Calculated properties

reaction Co(Me-amd)2(g) + 4 SiH3Cl(g) → CoSi2(s) + 2 CH3CHNCH3(g) + 2 SiCl2(g) + 2 HCN(g) + 7 H2(g), Me-amd: N,N'-dimethylacetamidinate by ωB97M(2) with measured sublimation enthalpies and rev-vdW-DF2's formation energy of the solid (remark: the same calculation in ωB97M-V missed its lab check) => ΔH_298K for the reaction 3.22 eV
the reaction MoO2Cl2(g) + 9 SiH2I2(g) → MoSi2(s) + 2 SiI3OH(g) + 4 SiHI3(g) + SiCl2(g) + 6 H2(g) by ωB97M(2) with measured sublimation enthalpies and rev-vdW-DF2's formation energy of the solid (remark: the same calculation in ωB97M-V missed its lab check) => ΔH_298K for the reaction -3.79 eV
reaction 5 Ni(CH2CHCH2)Cp(g) + 8 AlI3(g) + 5/2 H2(g) → Ni5Al3(s) + 5 AlCp(g) + 5 C2H2(g) + 12 I2(g) + 5 CH4(g) by CCSD(T) with measured sublimation enthalpies and rev-vdW-DF2's formation energy of the solid => ΔH_298K for the reaction 28.87 eV
reaction 1/2 [RhCl(CO)2]2(g) + 1/4 N2H4(g) → Rh(s) + 2 CO(g) + 1/4 N2(g) + HCl(g) by ωB97M-V with measured sublimation enthalpies (remark: this method missed its lab check) => ΔH_298K for the reaction 0.37 eV
reaction NiCp(NO)(g) + 5/2 H2(g) → Ni(s) + 5/2 C2H4(g) + NO(g) by ωB97M(2) with measured sublimation enthalpies (remark: the same calculation in ωB97M-V missed its lab check) => ΔH_298K for the reaction 1.24 eV
reaction Cu(acac)2(g) + 5/2 [AlH(CH3)2]2(g) → CuAl(s) + 2 Al(acac)(CH3)2(g) + 2 Al(CH3)3(g) + 5/2 H2(g), acac: acetylacetonate by ωB97M(2) with measured sublimation enthalpies and rev-vdW-DF2's formation energy of the solid (remark: the same calculation in ωB97M-V missed its lab check) => ΔH_298K for the reaction -4.06 eV
reaction W((CH3)3CN)2(N(CH3)2)2(g) + 6 H2O2(g) → W(s) + 12 CO(g) + 21 H2(g) + 2 N2(g) by ωB97M-V with measured sublimation enthalpies (remark: this method missed its lab check) => ΔH_298K for the reaction -2.78 eV
reaction Ir(hfac)(CO)2(g) + 8 O3(g) + 5/2 H2(g) → Ir(s) + 5 CO2(g) + 2 CO(g) + 8 O2(g) + 6 HF(g), hfac: hexafluoroacetylacetonate by CCSD(T) with measured sublimation enthalpies => ΔH_298K for the reaction -32.43 eV
reaction Ni(tmeda)Cl2(g) + 3 SiH4(g) → NiSi2(s) + tmeda(g) + SiCl2(g) + 6 H2(g), tmeda: tetramethylethylenediamine by ωB97M(2) with measured sublimation enthalpies and rev-vdW-DF2's formation energy of the solid (remark: the same calculation in ωB97M-V missed its lab check) => ΔH_298K for the reaction 0.00 eV
reaction Mo(CH2CHCH2)Cp(CO)2(g) + 7 H2(g) → Mo(s) + CH2CCH2(g) + 2 CO(g) + 5 CH4(g) by ωB97M-V with measured sublimation enthalpies (remark: this method missed its lab check) => ΔH_298K for the reaction -3.47 eV
reaction TaH3Cp2(g) + 2 SiH4(g) → TaSi2(s) + 2 CpH(g) + 9/2 H2(g) by ωB97M-V with measured sublimation enthalpies and rev-vdW-DF2's formation energy of the solid (remark: this method missed its lab check) => ΔH_298K for the reaction -0.66 eV
TiSi2(s) growth from the gas-phase reactants TiF4 + 2 Si2Cl6 + 6 H2 with 2 SiF2 and 12 HCl as gaseous by-products by CCSD(T) with measured sublimation enthalpies and rev-vdW-DF2's formation energy of the solid => ΔH_298K for the reaction 9.85 eV
reaction Ni(acac)2(g) + 3 SiH2I2(g) → NiSi(s) + 2 SiI3OC(CH3)(CHC(CH3)(O))(g) + 3 H2(g), acac: acetylacetonate by ωB97M-V with measured sublimation enthalpies and rev-vdW-DF2's formation energy of the solid (remark: this method missed its lab check) => ΔH_298K for the reaction -2.77 eV
reaction Ni(CH2CHCH2)2(g) + 3 [Al(CH3)2Cl]2(g) + 5/2 H2(g) → NiAl(s) + 2 Al(CH2CHCH2)(CH3)2(g) + 3 Al(CH3)Cl2(g) + 5 CH4(g) by ωB97M(2) with measured sublimation enthalpies and rev-vdW-DF2's formation energy of the solid (remark: the same calculation in ωB97M-V missed its lab check) => ΔH_298K for the reaction 0.66 eV
reaction Co(acac)2(g) + 6 O2(g) → Co(s) + 6 CO2(g) + 4 CO(g) + 7 H2(g), acac: acetylacetonate by ωB97M-V with measured sublimation enthalpies (remark: this method missed its lab check) => ΔH_298K for the reaction -20.32 eV
reaction 1/2 [RuCl2(CO)3]2(g) + Zn(C2H5)2(g) → Ru(s) + ZnCl2(g) + C2H4(g) + C2H6(g) + 3 CO(g) by CCSD(T) with measured sublimation enthalpies => ΔH_298K for the reaction 0.59 eV